Computed values

Task: estimate the hybrid DFT (HSE06) result for gallium-site niobium (Nb_Ga) in cubic GaAs (in its lowest form at each charge).
Answer: one third of the trace of the isotropic elastic dipole tensor, Tr(P)/3, in the 0 charge state (positive if the defect expands the lattice) 3.7 eV